- bare Mo(110), surface Mo atom (bonded to 10 Mo, and to F and Ta of the adsorbate; level with the adsorbate-free surface's top heavy atom) beside intact adsorbed TaF5, coverage 0.89 per nm²: PBEsol ΔSCF on r²SCAN+rVV10 geometries (remark: its lab check passed, but had no case like this; partly dissociated, with a bond stretched by over 18%) core-level Mo 3d5/2 binding energy (from the Fermi level, calibrated to one measured line) 227.64 eV, core-level Mo 3d5/2 binding-energy shift (relative to the substrate's own line) -0.26 eV